Simulation summary

According to r²SCAN with HSE06 band edges, a Mg dopant on a La site (Mg_La) in stillwellite-type BLaO5Si (P31) (under the most favorable growth conditions for the defect) (remark: further charges may be stable) has a formation energy with Fermi level in mid gap of 0.89 eV.